| Crystal | Symmetry | Case | Method | Cell volume per atom [Å³ per atom] |
|---|---|---|---|---|
| LiAsF6 | R-3 | -3% [11-20] uniaxial strain | LDA | 10.2 |